Computed values

compound, space group, functional, remark, result
Ag3As4CsHg2Se10SnTe2, "P1, triclinic", r2SCAN+rVV10, with spin-orbit coupling, E_hull (compound itself excluded from the hull) 31 meV/atom
AgCrF3O3V, "P212121, orthorhombic", r2SCAN+U, -, net magnetic moment μ 0.0 Bohr magnetons per atom
B2BeO4, "I-4, tetragonal", r2SCAN meta-GGA, -, bulk elastic modulus 227 GPa
InOs3Y2, "R-3m, rhombohedral", revTPSS, -, volume per atom 19 Å^3/atom
Nb2Ni3RhZn2, "Pn-3m, cubic", "Meep, on r2SCAN", -, extinction ratio of the wire grid at 365 nm 39.7 dB; WGP transmittance at 365 nm 66 %
Hf2Ta2C2AsP, R3m, r2SCAN meta-GGA, -, volume per atom 14 Å^3/atom
BiLaO2S(1 3 1) surface, "Cmcm, orthorhombic", r2SCAN meta-GGA, -, surface energy σ 0.7 J m⁻²
O3Sc2(0 1 0) surface, "Pna21, orthorhombic", r2SCAN meta-GGA, -, surface energy σ 1.6 J m⁻²
Ag2BeSiTeSe3, P1, r2SCAN meta-GGA, -, enthalpy of formation -0.4 eV/atom
Sc2TeSe2, Immm, HSE06+D3, -, net magnetic moment μ 0.0 Bohr magnetons per atom
B6Ba2Ir3Os3Sr, "Cmme, orthorhombic", r2SCAN meta-GGA, -, enthalpy of formation -0.4 eV/atom
F4LiMoO, "P4/n, tetragonal", r2SCAN+U+rVV10, -, density ρ 3.79 g/cm³; E_hull (compound itself excluded from the hull) -5 meV/atom
CaCo2O4, Cmcm, HSE06 hybrid DFT, -, calculated E_gap 2.7 eV
IrNbO6Rb(1 0 0) surface, "P2, monoclinic", r2SCAN meta-GGA, -, surface energy σ 0.8 J m⁻²
BF6P, "P212121, orthorhombic", r2SCAN+rVV10, -, density ρ 2.18 g/cm³; E_hull (compound itself excluded from the hull) 27 meV/atom; cohesion energy 4.65 eV/atom
CsInO, P3121, r2SCAN+rVV10, -, enthalpy of formation -1.2 eV/atom
ClRhS, "P-3m1, trigonal", vdW-DF-cx, -, enthalpy of formation -0.7 eV/atom
Ca5RhSm2, "R-3m, rhombohedral", r2SCAN meta-GGA, -, enthalpy of formation -0.2 eV/atom
K4NaAlP2, Ibam, r2SCAN meta-GGA, -, enthalpy of formation -0.5 eV/atom
La3IrBe3B2, P-62m, r2SCAN meta-GGA, -, density ρ 6.93 g/cm³; E_hull (compound itself excluded from the hull) 299 meV/atom; cohesion energy 4.90 eV/atom; N(EF) 0.51 per eV per atom
ordered Sb2Se0.5S2.5, "Pmn21, orthorhombic", r2SCAN+rVV10, -, rigidity modulus 17 GPa; Young's modulus 42 GPa
LaSSe, "P21/c, monoclinic", r2SCAN meta-GGA, -, volume per atom 25 Å^3/atom
HScSe, "P-6m2, hexagonal", r2SCAN meta-GGA, -, enthalpy of formation -1.4 eV/atom
beta-MnS, "F-43m, cubic", r2SCAN meta-GGA, -, TD-DFT reflectivity R at λ = 58.4 nm 7.3 %; TD-DFT reflectivity R at λ = 30.4 nm 0.13 %; attenuation length at a wavelength of 58.4 nm from time-dependent DFT 16.9 nm; attenuation length at a wavelength of 30.4 nm from time-dependent DFT 72.3 nm